Computed values

Task: estimate the r²SCAN result for orthorhombic Pb2CdS3 (Immm).
Answer: lattice parameter along the a axis 4.059 Å, unit-cell parameter b 5.896 Å and c 12.31 Å

Task: estimate the r²SCAN result for Hf3Co2Ni4Si6 (C2/m).
Answer: lattice parameter along the a axis 10.35 Å, unit-cell parameter b 3.714 Å and c 11.15 Å